Simulation summary

| formula | symmetry | system | theory | surface energy γ [J/m^2] |
|---|---|---|---|---|
| Cu7In8SnTe16 | I-4 | (114) surface | r2SCAN | 0.26 |
| Sr2NiRh | R3m | (0001) surface | r2SCAN | 0.25 |
| VBiSrO₅(100) slab | P1̄ | - | PBEsol | 0.49 |
| IrNiZr(211) slab | Imma | non-spin-polarized | r2SCAN | 2.23 |
| GdCo3Ga2 | P6/mmm | (20-21) surface | r2SCAN | 1.59 |
| ZnMgTeSe(011̄8) slab | R3m | - | r2SCAN+rVV10 | 0.51 |
| ZrCu4Ag | F-43m | (311) surface | r2SCAN | 1.83 |
| Ag₅La₄Ba(001) slab | P4/mmm | - | r2SCAN | 0.63 |
| Hf2TcGa2 | P4/mbm | (310) surface | r2SCAN | 2.16 |
| MoTiZr(031) slab | Imma | - | r2SCAN | 2.36 |
| AgGe₃₂Si₃₁(221) slab | P4̄3m | - | r2SCAN | 1.40 |
| Hf3Ge | P42/n | (201) surface | r2SCAN | 2.10 |
| Th₄Ge₃Sb(010) slab | Cmmm | - | r2SCAN | 0.85 |
| Pd₂₄Co₇Mn(100) slab | Pm3̄m | - | r2SCAN | 1.70 |
| AlLiS₂(211) slab | I4̄2d | - | r2SCAN | 0.82 |
| Cs12PdIr3F28 | Immm | (110) surface | r2SCAN | 0.17 |